Within harmonic transition-state theory on rev-vdW-DF2, the reaction Mo(CH2CHCH2)(CO)2* → Mo(CH2CHCH2)(CO)* + CO* on Mo(321) (remark: this method missed its lab check on barriers; the saddle has no imaginary mode on a rigid slab) is found to have a log10 of the forward rate constant in s⁻¹ (200 °C) of 7.4, a log10 of the forward rate constant in s⁻¹ (300 °C) of 8.3, a log10 of the forward rate constant in s⁻¹ (400 °C) of 8.9 and a log10 of the backward rate constant in s⁻¹ (300 °C, per site at unit coverages) of 7.3.

the elementary step BHOC(CH3)(CHC(CH3)(O))* → BOC(CH3)(CHC(CH3)(O))* + H* over the Ru(0001) slab was studied in harmonic transition-state theory on optB88-vdW//rev-vdW-DF2 (remark: the same calculation in rev-vdW-DF2 missed its lab check on barriers), where its log10 of the forward rate constant in s⁻¹ (200 °C) equals 10.5, its log10 of the forward rate constant in s⁻¹ (300 °C) equals 11.0, its log10 of the forward rate constant in s⁻¹ (400 °C) equals 11.4 and its log10 of the backward rate constant in s⁻¹ (300 °C, per site at unit coverages) equals 10.5.